Calculations on RhOI⁺ → I⁺ + RhO in the gas phase with ωB97M-V//ωB97X-D3(BJ) (remark: not checked against measurements; includes a large, rough spin-orbit shift; a ground state's spin is unsure) yield an energy of dissociation at 0 K of 3.30 eV.
With ωB97M-V//ωB97X-D3(BJ), we obtain for the gas-phase dissociation SiH(NHtBu)⁻ → Si(NHtBu) + H⁻ (remark: not checked against measurements; more diffuse functions might bind the anion more; the ion is at best metastable) an energy of dissociation at 0 K of 2.41 eV.
Calculations on the gas-phase dissociation Mo(NMe2)4⁻ → Mo(NMe2)3⁻ + NMe2 with ωB97M-V//ωB97X-D3(BJ) (remark: not checked against measurements; the ion is at best metastable) yield an energy of dissociation at 0 K of 2.63 eV.
Calculations on the gas-phase dissociation Sn(iPr)⁺ → Sn + iPr⁺ with ωB97M-V//ωB97X-D3(BJ) (remark: not checked against measurements; an atom's spin-orbit lowering may be too small) yield an energy of dissociation at 0 K of 2.54 eV.
With ωB97M-V//ωB97X-D3(BJ), we obtain for the gas-phase dissociation Ta(NtBu)F3⁻ → Ta(NtBu)F2⁻ + F (remark: not checked against measurements) an energy of dissociation at 0 K of 5.71 eV.
Calculations on the gas-phase dissociation ZrMeF⁺ → ZrF + CH3⁺ with ωB97M-V//ωB97X-D3(BJ) (remark: not checked against measurements; a ground state's spin is unsure) yield an energy of dissociation at 0 K of 6.05 eV.
With ωB97M-V//ωB97X-D3(BJ), we obtain for the dissociation of Ga(OH)₃⁺ into Ga(OH)₂⁺ and OH in the gas phase (remark: not checked against measurements) an energy of dissociation at 0 K of 1.16 eV.
Calculations on SiOI⁺ → I⁺ + SiO in the gas phase with ωB97M-V//ωB97X-D3(BJ) (remark: not checked against measurements) yield an energy of dissociation at 0 K of 1.96 eV.